Formula	Space group	Case	Functional	Density of states within about 0.2 eV of the Fermi energy [states/eV per atom]	Spin polarization P close to the Fermi level [%]	Maximum site-projected spin moment [μB]
Mn2CoS2O4	Cm, no. 8	+1.6% uniaxial strain along [010]	LDA	0.420	72.35	2.675